| formula | space group | theory | remark | Eb (lowest singlet exciton, G0W0 QP levels) [eV] |
|---|---|---|---|---|
| Zn₂SnS₄ | I4̄2m, No. 121 | the Wannier-Mott model (on r2SCAN's masses and permittivity) | by the Wannier-Mott model | 0.0804 |